DFT results

formula  space group  case  method  remark  result
high quartz (silicon(IV) oxide)  -  under biaxial strain of +2% in the (11-20) plane  DFT-LDA  doubtful  directionally averaged hole effective mass (harmonic mean) 2.470 m_0
InGa3Se4  P3m1  -  DFT-LDA  -  directionally averaged hole effective mass (harmonic mean) 0.136 m_0
InAl2AsSb2  P3m1  -  MS2  doubtful: the gap is so narrow that the bands may be inverted  directionally averaged hole effective mass (harmonic mean) 0.149 m_0
WMoS3Se  Cm  +0.75% biaxial strain in the (100) plane  r2SCAN+D3(BJ)  -  directionally averaged hole effective mass (harmonic mean) 0.723 m_0; strain energy per atom 1.689 meV/atom; average in-plane stress (tensile positive) 2.049 GPa
NaBiZrTiO6  Cm  -  WC  doubtful  directionally averaged hole effective mass (harmonic mean) 1.776 m_0
CsGaF4  I-4m2  -  GGA-PBEsol  -  directionally averaged hole effective mass (harmonic mean) 5.438 m_0; C11 32.79 GPa; C12 9.00 GPa; C13 12.21 GPa; C33 22.63 GPa
ordered Hf0.75Ti0.25O2  Immm  under biaxial strain of +1.5% in the (001) plane  GGA-PBE  -  directionally averaged hole effective mass (harmonic mean) 1.965 m_0
Cd3Mg4S4Se3  R3m  -  GGA-PBE  -  directionally averaged hole effective mass (harmonic mean) 0.450 m_0
ordered Mg0.5Hg0.5Se  P-4m2  -  GGA-PBEsol  -  directionally averaged hole effective mass (harmonic mean) 0.170 m_0
B3NPAs  P3m1  -  GGA-PBEsol  doubtful: the gap is so narrow that the bands may be inverted  directionally averaged hole effective mass (harmonic mean) 0.281 m_0
YSc2Ga2N5  Imm2  +0.8% uniaxial strain along [001]  r2SCAN+D3(BJ)  -  directionally averaged hole effective mass (harmonic mean) 0.448 m_0; strain energy per atom 0.733 meV/atom; uniaxial stress (+ tensile, − compressive) 2.538 GPa
In2Ga5AlN8  Cm  +1.5% biaxial strain in the (100) plane  GGA-PBEsol  -  directionally averaged hole effective mass (harmonic mean) 0.426 m_0; strain energy per atom 5.896 meV/atom; average in-plane stress (tensile positive) 5.191 GPa